Computed values

[LDA] polar orthorhombic (Pca21) Hf0.5Zr0.5O2 with Bi on 18.8% of the cation sites and compensating vacancies on 4.69% of the O sites, fully relaxed, one Hf13Zr13Bi6O61 SQS, uniform shift-across (SA) switching path through Pbcm, O passing through the cation planes (remark: not checked against measurements): polarization switching barrier = 124.5 meV per formula unit, energy of the switched state relative to the initial state, with the dopant sites unchanged = 15.9 meV per formula unit, P_s along c (ΔP/2) = 61.2 μC cm⁻²
[r²SCAN+rVV10] otherwise H-covered Si(110), reaction AsH2* + H* → AsH* + H2(g) (elimination from an adsorbed fragment; the group's H leaves with the other site's H) at two bonded surface atoms (Si-AsH2 and Si-H), 1.25 nm² cell: zero-point correction to the activation barrier = -0.11 eV